{"compound": "bixbyite indium oxide", "space_group": "Ia-3", "system": "S_O, charge +2, atom: In with 5 O at 2.07 to 2.66 Å and 1 S at 2.37 Å, 2.4 Å from the defect", "method": "PBEsol ΔSCF on r²SCAN geometries", "remark": "such values missed their lab check, which had only other elements", "In 3d binding energy shift with respect to the corresponding site in the pristine bulk [eV]": 0.97, "ΔEB(In 3d) relative to the perfect-crystal In site average [eV]": 0.98}
{"compound": "amorphous InGaZnO4 (cooled at 3 K/ps)", "system": "In atom (neighbours O at 2.07, 2.11 and 2.18 Å; H at 1.70 Å; nearest metal Ga at 3.32 Å; 1.7 Å from the defect) at interstitial H (charge -1; as H on metal; nearest metals In at 1.7 Å, Zn at 2.5 Å, Ga at 2.7 Å, Ga at 2.7 Å and Ga at 3.6 Å)", "method": "LAK ΔSCF on r²SCAN geometries", "remark": "not checked against measurements; a learned potential made the glass; usually not the lowest form at this charge; includes a lasting rearrangement of the glass; without the cell's charged background, about 0.2 eV higher per unit of positive charge", "In 3d BE shift vs. mean In BE of the defect-free film [eV]": 0.54}
{"compound": "amorphous multicomponent oxide with In, Ga and Zn cations in a mole ratio of 10:1:1", "system": "In atom (neighbours O at 2.06, 2.09, 2.12, 2.15 and 2.17 Å; nearest metal In at 3.23 Å; 3.88 Å from the defect) at interstitial H (charge +1; as a hydroxyl; nearest metals Ga at 2.4 Å, In at 2.6 Å, In at 2.9 Å, In at 3.1 Å and In at 3.3 Å)", "method": "HSE06 ΔSCF on r²SCAN geometries", "remark": "not checked against measurements; a learned potential made the glass; includes a lasting rearrangement of the glass; without the cell's charged background, about 0.2 eV higher per unit of positive charge", "In 3d BE shift vs. mean In BE of the defect-free film [eV]": 0.18}
{"compound": "amorphous multicomponent oxide with In, Ga and Zn cations in a mole ratio of 4:2:3", "system": "In atom (neighbours O at 2.05, 2.06, 2.16, 2.25, 2.37 and 2.51 Å; nearest metal Zn at 3.24 Å; 2.63 Å from the defect) at interstitial H (charge +1; as a hydroxyl; nearest metals Ga at 2.5 Å, In at 2.5 Å, In at 2.6 Å, Ga at 2.7 Å and In at 2.8 Å)", "method": "LAK ΔSCF on r²SCAN geometries", "remark": "not checked against measurements; a learned potential made the glass; without the cell's charged background, about 0.2 eV higher per unit of positive charge", "In 3d BE shift vs. mean In BE of the defect-free film [eV]": 0.34}
{"compound": "a-InGaO (In:Ga = 3:1)", "system": "In atom (with a share of the trapped electrons; neighbours O at 2.07, 2.09 and 2.20 Å; nearest metal In at 2.71 Å; 3.1 Å from the defect) at an O vacancy holding one H (charge -1; as H on metal; the missing O was bonded to 3 In and 1 Ga; nearest metals In at 2.0 Å, Ga at 2.1 Å, In at 2.5 Å, In at 3.3 Å and In at 3.6 Å)", "method": "LAK ΔSCF on r²SCAN geometries", "remark": "not checked against measurements; a learned potential made the glass; it may ionize in a larger cell; metals trap two of the electrons, and in HSE06 such forms are almost never as stable as charge +1; includes a lasting rearrangement of the glass; without the cell's charged background, about 0.2 eV higher per unit of positive charge", "In 3d BE shift vs. mean In BE of the defect-free film [eV]": -0.77}
{"compound": "amorphous In-Ga-Zn oxide (In:Ga:Zn = 1:1:2)", "system": "In atom (with a share of the trapped electrons; neighbours O at 2.09, 2.12 and 2.15 Å; nearest metal Zn at 2.65 Å; 2.56 Å from the defect) at interstitial H (charge -1; as a hydroxyl; nearest metals In at 2.5 Å, In at 2.6 Å, Zn at 2.6 Å, Zn at 2.8 Å and In at 2.9 Å)", "method": "LAK ΔSCF on r²SCAN geometries", "remark": "not checked against measurements; a learned potential made the glass; metals trap two of the electrons, and in HSE06 such forms are almost never as stable as charge +1; without the cell's charged background, about 0.2 eV higher per unit of positive charge", "In 3d BE shift vs. mean In BE of the defect-free film [eV]": -0.51}
{"compound": "amorphous Al2O3 on bixbyite In2O3(001)", "system": "In atom (bonded to 6 O at 2.15 to 2.33 Å; 1.0 Å into the bixbyite In2O3 from the interface) in a stack", "method": "PBEsol ΔSCF on HSE06 geometries", "remark": "atoms' shifts narrowly missed their lab check; one small model of the interface", "core-level In 3d binding-energy shift (relative to the mean line inside the bixbyite In2O3) [eV]": 0.37, "initial-state part of the In 3d shift (relative to the mean line inside the bixbyite In2O3) [eV]": 0.29, "final-state (screening) part of the In 3d shift (relative to the mean line inside the bixbyite In2O3) [eV]": 0.08}
{"compound": "amorphous multicomponent oxide with In, Ga and Zn cations in a mole ratio of 2:1:1", "system": "In atom (with a share of the trapped electrons; neighbours O at 2.16, 2.18, 2.19, 2.23 and 2.65 Å; nearest metal In at 2.83 Å; 5.0 Å from the defect) at interstitial H (charge -1; as a hydroxyl; nearest metals Zn at 2.3 Å, In at 2.6 Å, In at 2.7 Å, In at 3.0 Å and In at 3.0 Å)", "method": "HSE06 ΔSCF on r²SCAN geometries", "remark": "not checked against measurements; a learned potential made the glass; it may ionize in a larger cell; metals trap two of the electrons, and in HSE06 such forms are almost never as stable as charge +1; without the cell's charged background, about 0.2 eV higher per unit of positive charge", "In 3d BE shift vs. mean In BE of the defect-free film [eV]": -0.87}
{"compound": "a-InGaO (In:Ga = 1:5)", "system": "In atom (with a share of the trapped electrons; neighbours O at 2.18, 2.18, 2.45 and 2.53 Å; nearest metal Ga at 2.67 Å; 3.57 Å from the defect) at interstitial H (charge -1; as a hydroxyl; nearest metals Ga at 2.5 Å, Ga at 2.5 Å, Ga at 2.7 Å, Ga at 3.0 Å and Ga at 3.1 Å)", "method": "r²SCAN ΔSCF", "remark": "not checked against measurements; a learned potential made the glass; metals trap two of the electrons, and in HSE06 such forms are almost never as stable as charge +1; includes a lasting rearrangement of the glass; without the cell's charged background, about 0.2 eV higher per unit of positive charge", "In 3d BE shift vs. mean In BE of the defect-free film [eV]": -0.54}